Computed values

Cd3ZnS3Te (R3m), Se substituting for Te, 1 in 4; vdW-DF-C09 (remark: doubtful: it includes the strain energy of another functional's geometry); substitution energy: -0.81 eV
monoclinic intermetallic AgAu₃Cu₂Sn₂ (Pm); DFT (PBEsol); lattice constant a: 5.397 Å; lattice constant b: 4.213 Å; lattice constant c: 6.351 Å
Ti2Ru (Cmcm), (010) surface, 13.2 Å film; vdW-DF-cx; density of states within about 0.2 eV of the Fermi level: 1.129 states/eV per atom
NiPtSi4 (P4/mmm); hybrid DFT (HSE06); density of states within about 0.4 eV of the Fermi level: 0.206 states/eV per atom
rhombohedral manganese nickel fluoride (MnNiF₆) (R3̄), (112̄0) surface plane, 4.9 Å thick; DFT (PBEsol); electron affinity: 7.84 eV
Ag3PTe4 (Pmn21), (100) surface, 4.3 Å film; DFT (r2SCAN); surface energy: 0.38 J/m²
cubic lithium lutetium nickel germanide (LiLuNiGe) (F4̄3m); DFT (PBEsol); formation energy: -0.58 eV per atom
Ti2CuAl3 (P63/mmc); MS1; density of states within about 0.4 eV of the Fermi level: 0.565 states/eV per atom; spin polarisation near the Fermi level: -29.68 %; largest spin moment on one atom: 0.624 μB
tetragonal magnesium silver iodide (MgAg₂I₄) (I4̄2m); DFT (r2SCAN); mean electron effective mass: 0.27 electron masses
C15 TiCo2 (Fd-3m), Cu substituting for Ti, 1 in 8; BEEF-vdW; substitution energy: 1.19 eV
monoclinic VSn₂S₄Se₂ (C2/m); rev-vdW-DF2; net magnetic moment: 0.11 μB per atom
hexagonal intermetallic Sc₃Rh₂In₃ (P6̄2m); rMS-RPBEl (remark: doubtful: it includes the strain energy of another functional's geometry); formation energy: -0.70 eV per atom
triclinic Mg₂SiGeO₆ (P1); HSE06@PBE; calculated widest gap near the Fermi level: 2.502 eV; calculated gap between filled and empty levels: 2.502 eV
orthorhombic cesium magnesium cadmium arsenide (CsMg₃CdAs₃) (Pmm2), neutral F interstitial, vs. pure elements, 32 atoms/cell; DFT (r2SCAN); formation energy: -3.23 eV
hexagonal lithium strontium phosphide (LiSrP) (P6₃/mmc); GW (G0W0@r2SCAN); calculated smallest direct gap: 2.403 eV
monoclinic In₇As₅Sb₂ (C2/m), Se substituting for Sb, 1 of 4 replaced; r2SCAN-L (remark: doubtful: it includes the strain energy of another functional's geometry); substitution energy: -1.41 eV